With DFT-r2SCAN, we obtain for the Ru-F complex (substitutional Ru and off-center substitutional F on two Mo sites) in Mo (No. 229) (108-site supercell, pair separation 2.66 Å, lattice-site separation 2.73 Å, 1 common host neighbor, F coordinated by 4 Mo) a d_min(F-Mo) of 2.17 Å and an offset Δr(F) from the lattice site of 1.06 Å.